First-principles data

formula  symmetry  functional  result
Pd3B  Pnma  DFT (r2SCAN)  degree of current spin polarization (negative when minority-spin dominated) 0.0 %; smallest principal plasma frequency 3.60 eV; maximum directional plasma frequency ω_p,max 4.85 eV; ρ_0λ 13.8 10⁻¹⁶ Ω m²; best-axis resistivity scaling figure of merit ρ_0 × λ 12.0 10⁻¹⁶ Ω m²; worst-axis ρλ product 19.4 10⁻¹⁶ Ω m²
Pd3Te2  R32  r²SCAN, from the optical spectrum  plasma frequency of the conduction electrons 3.73 eV
Hg3Zn4  R-3m  DFT (r2SCAN)  heat of formation 0.1 eV atom⁻¹
YAcF6  Pm-3  DFT (r2SCAN)  crystal density 7.30 g/cm^3; cohesive energy 5.91 eV atom⁻¹
PbGe2Br3Cl3  P1  r²SCAN, of the electrons alone, at long wavelengths  index of refraction 2.109; n_max − n_min 0.359
BaYCuTe3  Cmcm  hybrid DFT (HSE06)  heat of formation -1.5 eV atom⁻¹
PdCd  P4/mmm  DFT (r2SCAN)  resistivity ρ at 300 K 3 μΩ·cm
Cu2In3  P-3m1  DFT (r2SCAN)  heat of formation 0.0 eV atom⁻¹